{"formula": "Na6ZrO5", "sg": "I4mm", "xc": "r2SCAN meta-GGA", "formation energy [eV per atom]": -2.07}